First-principles data

Crystal, System, Theory, Remark, Result
reaction Ir(Me-amd)(CO)2* → Ir(Me-amd)(CO)* + CO* on Si-terminated IrSi(011) (axes b < a < c), "Me-amd: N,N'-dimethylacetamidinate", harmonic transition-state theory on r2SCAN+rVV10//rev-vdW-DF2, the same calculation in rev-vdW-DF2 missed its lab check on barriers, "log10(k1/s⁻¹), forward step, T = 200 °C 5.1; log10(k1/s⁻¹), forward step, T = 300 °C 6.6; log10(k1/s⁻¹), forward step, T = 400 °C 7.7; log10 of the reverse rate coefficient in s⁻¹ per surface site at 300 °C, for unit coverages of the reacting species 3.3; log10 of the probability of reaction per surface impingement from the gas at 300 °C 0.0"
surface reaction Al(CH3)3* + RhCl(CO)2* ⟶ Al(CH3)3Cl* + Rh(CO)2* on the Al/Rh-terminated RhAl(110) slab, -, harmonic transition-state theory on rev-vdW-DF2, this method missed its lab check on barriers, "lg(kf/s⁻¹) at 200 °C, site-normalised, unit coverages 9.8; lg(kf/s⁻¹) at 300 °C, site-normalised, unit coverages 10.3; lg(kf/s⁻¹) at 400 °C, site-normalised, unit coverages 10.7"
surface reaction NH_ad → H_ad + N_ad on Rh(111) in the presence of 4.0 preadsorbed C per nm², supercell area of 1.01 nm², harmonic transition-state theory on rev-vdW-DF2, "this method missed its lab check on clean surfaces' barriers; the layer rearranges into a higher form than its reference, and a lower one may exist", "log10(k1/s⁻¹), forward step, T = 200 °C 2.0; log10(k1/s⁻¹), forward step, T = 300 °C 4.0; log10(k1/s⁻¹), forward step, T = 400 °C 5.4"
the reaction CH3NC(CH3)NCH2* → CH3NC(CH3)NCH* + H* on Al/Ni-terminated NiAl(110), -, harmonic transition-state theory on rev-vdW-DF2, this method missed its lab check on barriers, "log10(k1/s⁻¹), forward step, T = 200 °C 7.1; log10(k1/s⁻¹), forward step, T = 300 °C 8.1; log10(k1/s⁻¹), forward step, T = 400 °C 8.9; log10 of the reverse rate coefficient in s⁻¹ per surface site at 300 °C, for unit coverages of the reacting species 9.0; log10 of the probability of reaction per surface impingement from the gas at 300 °C 0.0"
"scission of a ring bond in cyclo[C(CHC)CHCHCHCH]*, yielding CHCHCHCHCCHC*, on Ir(111)", -, harmonic transition-state theory on RPBE//rev-vdW-DF2, -, "log10(k1/s⁻¹), forward step, T = 200 °C 0.4; log10(k1/s⁻¹), forward step, T = 300 °C 2.6; log10(k1/s⁻¹), forward step, T = 400 °C 4.2; log10 of the reverse rate coefficient in s⁻¹ at 300 °C 2.9"
dissociation of SiF2I* into SiF2* and I* on Si-terminated hexagonal MoSi2(10-11), -, harmonic transition-state theory on r2SCAN+rVV10//rev-vdW-DF2, the same calculation in rev-vdW-DF2 missed its lab check on barriers; the surface itself rearranges, "log10(k1/s⁻¹), forward step, T = 200 °C 9.4; log10(k1/s⁻¹), forward step, T = 300 °C 10.0; log10(k1/s⁻¹), forward step, T = 400 °C 10.3; log10 of the reverse rate coefficient in s⁻¹ per surface site at 300 °C, for unit coverages of the reacting species 4.0"
decomposition of adsorbed NiO(CH2CHCH2) to adsorbed NiO and adsorbed CH2CHCH2 on the Ni(111) surface, -, harmonic transition-state theory on r2SCAN+rVV10//rev-vdW-DF2, the same calculation in rev-vdW-DF2 missed its lab check on barriers, "log10(k1/s⁻¹), forward step, T = 200 °C 4.4; log10(k1/s⁻¹), forward step, T = 300 °C 6.0; log10(k1/s⁻¹), forward step, T = 400 °C 7.1; log10 of the reverse rate coefficient in s⁻¹ per surface site at 300 °C, for unit coverages of the reacting species 9.1"
the reaction Mo(PhEt)* + O* → Mo* + cyclo[C(CH2CH3)CHCH(O)CHCHCH]* on Mo(111), PhEt: ethylbenzene, harmonic transition-state theory on r2SCAN+rVV10//rev-vdW-DF2, "the same calculation in rev-vdW-DF2 missed its lab check on barriers; the saddle is only one stage's, and another may be higher; DFT didn't follow the whole path; an earlier saddle may be higher", "lg(kf/s⁻¹) at 200 °C, site-normalised, unit coverages -13.8; lg(kf/s⁻¹) at 300 °C, site-normalised, unit coverages -9.2; lg(kf/s⁻¹) at 400 °C, site-normalised, unit coverages -5.9; log10 of the reverse rate coefficient in s⁻¹ per surface site at 300 °C, for unit coverages of the reacting species 6.0"